| crystal | space group | functional | result |
|---|---|---|---|
| La₄Ni₂InB₆ | No. 166 | r²SCAN | number of 5s electrons per indium atom in filled states 1.2; occupied In 5s band centre relative to E_F -5.33 eV; number of 5p electrons per indium atom in filled states 2.3; occupied In 5p band centre relative to E_F -1.37 eV; number of 2p electrons per boron atom in filled states 2.4; occupied B 2p band centre relative to E_F -4.58 eV |
| YScRh₂ | No. 123 | r²SCAN | number of 4d electrons per yttrium atom in filled states 2.1; occupied Y 4d band centre relative to E_F -2.64 eV; number of 3d electrons per scandium atom in filled states 1.7; occupied Sc 3d band centre relative to E_F -2.63 eV; number of 4d electrons per rhodium atom in filled states 8.4; occupied Rh 4d band centre relative to E_F -2.69 eV |
| LaNi₂SbAs | No. 129 | r²SCAN | number of 5d electrons per lanthanum atom in filled states 2.3; occupied La 5d band centre relative to E_F -3.01 eV; number of 4f electrons per lanthanum atom in filled states 0.2; occupied La 4f band centre relative to E_F -1.93 eV; number of 3d electrons per nickel atom in filled states 8.9; occupied Ni 3d band centre relative to E_F -1.97 eV |
| Y3RhGe3 | C2/m | r²SCAN | number of 4d electrons per yttrium atom in filled states 2.1; occupied Y 4d band centre relative to E_F -2.19 eV; number of 4d electrons per rhodium atom in filled states 8.4; occupied Rh 4d band centre relative to E_F -2.69 eV; number of 4s electrons per germanium atom in filled states 1.3; occupied Ge 4s band centre relative to E_F -8.80 eV |
| Sc₅O | No. 15 | r²SCAN | number of 3d electrons per scandium atom in filled states 1.8; occupied Sc 3d band centre relative to E_F -0.87 eV; number of 2p electrons per oxygen atom in filled states 5.0; occupied O 2p band centre relative to E_F -6.56 eV |
| monoclinic CeTaO₄ | - | r²SCAN+U | number of 5d electrons per cerium atom in filled states 1.1; occupied Ce 5d band centre relative to the VBM -5.34 eV; number of 4f electrons per cerium atom in filled states 1.2; occupied Ce 4f band centre relative to the VBM -0.42 eV; number of 5d electrons per tantalum atom in filled states 2.3; occupied Ta 5d band centre relative to the VBM -6.31 eV |
| C₂₀H₁₂Cl₄N₂O₂ | No. 2 | r²SCAN+rVV10 | number of 2p electrons per carbon atom in filled states 2.7; occupied C 2p band centre relative to the VBM -4.72 eV; number of 1s electrons per hydrogen atom in filled states 0.6; occupied H 1s band centre relative to the VBM -5.75 eV; number of 2p electrons per oxygen atom in filled states 4.7; occupied O 2p band centre relative to the VBM -5.00 eV |
| ZrNb₂Mn₃ | No. 123 | r²SCAN | number of 4d electrons per zirconium atom in filled states 3.2; occupied Zr 4d band centre relative to E_F -1.76 eV; number of 4d electrons per niobium atom in filled states 4.4; occupied Nb 4d band centre relative to E_F -2.29 eV; number of 3d electrons per manganese atom in filled states 5.7; occupied Mn 3d band centre relative to E_F -2.34 eV |
| Tl₂Bi₂US₆ | No. 12 | r²SCAN+rVV10 | number of 6s electrons per thallium atom in filled states 1.9; occupied Tl 6s band centre relative to the VBM -4.80 eV; number of 6p electrons per thallium atom in filled states 0.9; number of 6s electrons per bismuth atom in filled states 2.0; occupied Bi 6s band centre relative to the VBM -10.49 eV; number of 6p electrons per bismuth atom in filled states 2.1 |
| CrFe₄Rh₅ | No. 123 | r²SCAN | number of 3d electrons per chromium atom in filled states 4.9; occupied Cr 3d band centre relative to E_F -2.02 eV; number of 3d electrons per iron atom in filled states 6.4; occupied Fe 3d band centre relative to E_F -4.13 eV; number of 4d electrons per rhodium atom in filled states 8.4; occupied Rh 4d band centre relative to E_F -3.26 eV |
| AuGeSe3 | C2/m | r²SCAN+rVV10 | number of 5d electrons per gold atom in filled states 9.5; occupied Au 5d band centre relative to E_F -4.58 eV; number of 4s electrons per germanium atom in filled states 1.4; occupied Ge 4s band centre relative to E_F -10.26 eV; number of 4p electrons per germanium atom in filled states 2.3; number of 4p electrons per selenium atom in filled states 4.4 |
| SrPa₄O₁₀ | No. 139 | r²SCAN | number of 6d electrons per protactinium atom in filled states 1.5; occupied Pa 6d band centre relative to E_F -6.67 eV; number of 5f electrons per protactinium atom in filled states 1.6; occupied Pa 5f band centre relative to E_F -3.96 eV; number of 2p electrons per oxygen atom in filled states 4.7; occupied O 2p band centre relative to E_F -5.56 eV |
| Ca₄PbS₅ | No. 12 | r²SCAN | number of 6s electrons per lead atom in filled states 2.0; occupied Pb 6s band centre relative to the VBM -6.35 eV; number of 6p electrons per lead atom in filled states 1.6; number of 3p electrons per sulfur atom in filled states 5.3; occupied S 3p band centre relative to the VBM -1.80 eV |
| Rb2CaNpTe4 | P2/m | r²SCAN+rVV10 | number of 4p electrons per rubidium atom in filled states 6.0; occupied Rb 4p band centre relative to the VBM -11.10 eV; number of 6d electrons per neptunium atom in filled states 2.3; number of 5f electrons per neptunium atom in filled states 4.0; occupied Np 5f band centre relative to the VBM -1.16 eV; number of 5s electrons per tellurium atom in filled states 1.8 |
| Au₂InSb | No. 6 | r²SCAN | number of 5d electrons per gold atom in filled states 9.6; occupied Au 5d band centre relative to E_F -4.92 eV; number of 5s electrons per indium atom in filled states 1.5; occupied In 5s band centre relative to E_F -5.18 eV; number of 5p electrons per indium atom in filled states 1.9; occupied In 5p band centre relative to E_F -3.88 eV |
| LaScHfIr₂ | No. 119 | r²SCAN | number of 5d electrons per hafnium atom in filled states 2.9; occupied Hf 5d band centre relative to E_F -2.55 eV; number of 5d electrons per iridium atom in filled states 8.0; occupied Ir 5d band centre relative to E_F -3.03 eV |